crystal, system, functional, remark, frequency of resonant phonon scattering [THz]
3C-carborundum, "scandium substituting for silicon, in the q = -1 charge state", PBEsol (partly with r²SCAN force constants) + T-matrix, "not checked against measurements; the defect's scattering is probably a little low; a weak resonance can come from the cell's size; from a small supercell, whose images affect the defect strongly", 5.7
cubic diamond (carbon), "oxygen substitutional, in the q = +2 charge state", PBEsol (partly with r²SCAN force constants) + T-matrix, "not checked against measurements; from a small supercell, whose images affect the defect strongly", 8.2